DFT results

| Crystal | Case | Method | Remark | γ_surf (mean of both faces, relative to the crystal and free H2O at 0 K) [J/m²] | Adsorption energy per H2O relative to the bare film (negative if favorable) [eV] |
|---|---|---|---|---|---|
| free-standing (0001)-cut membrane of corundum-structured Ga2O3 (R-3c) comprising 6 cationic layers | orientation given for a 5.0 × 5.0 × 13.4 Å bulk cell, each surface carrying 2 adsorbed H2O per 22 Å² | r2SCAN+rVV10 | this method missed its lab check | -0.33 | -1.234 |